Computed values

## Hg₃SeTe₂ (space group Cm, No. 8), Imm2 order
HSE results
remark: doubtful: it includes the strain energy of another functional's geometry
energy relative to the Cc order: -0.068 meV/atom

## Zn₂SnAs₃ (space group Cm, No. 8), Cm order
HSE results
remark: doubtful: it includes the strain energy of another functional's geometry
energy relative to the Cc order: 6.046 meV/atom

## MgHg₂S₃ (space group Cm, No. 8), Imm2 order
PET-OMAD-S (machine-learned potential) results
energy relative to the Cc order: -0.233 meV/atom

## CuInSeS (space group P1), P1 order with 58% unlike pairs
HISS results
remark: doubtful: it includes the strain energy of another functional's geometry
energy relative to the Cc order: 41.32 meV/atom

## CdGePAs (space group Pc)
LDA results
remark: doubtful: it includes the strain energy of another functional's geometry
energy relative to the Cc order: 2.084 meV/atom

## Ta3WAs4 (space group Pm)
TM results
remark: doubtful: it includes the strain energy of another functional's geometry
energy relative to the Cc order: -1.666 meV/atom

## Cu₂SiS₃ (space group Cm, No. 8)
LDA results
remark: doubtful: it includes the strain energy of another functional's geometry
energy relative to the Cc order: 116.4 meV/atom

## Cu₂SiTe₃ (space group Cm, No. 8), Imm2 order
BEEF-vdW results
remark: doubtful: it includes the strain energy of another functional's geometry
energy relative to the Cc order: 2.216 meV/atom

## MgCd₂Te₃ (space group Cm, No. 8), Cm order
TM results
remark: doubtful: it includes the strain energy of another functional's geometry
energy relative to the Cc order: 0.050 meV/atom

## Cu₂SiSe₃ (space group Cm, No. 8), Imm2 order
LC-ωPBE results
remark: doubtful: it includes the strain energy of another functional's geometry
energy relative to the Cc order: 14.35 meV/atom